Simulation summary

Within MS1, hexagonal La2O3 [P-3m1] (+3% uniaxial strain along [11-20]) is found to have a strain energy of 2.733 meV atom⁻¹ and an axial stress under uniaxial loading (tensile positive) of 1.892 GPa.
hexagonal GeIn₂Ni₃ [P6/mmm] was studied in SevenNet-0 (machine-learned potential), where its bulk elastic modulus equals 122 GPa.
Within DFT (r2SCAN), tetragonal GeMo₃Si₂ [P4/mmm] is found to have a ρλ along the c-axis of 6.752 10⁻¹⁶ Ω m².
Within hybrid DFT (HSE06), AgTlTe [Pnma] is found to have a calculated bandgap of 1.11 eV.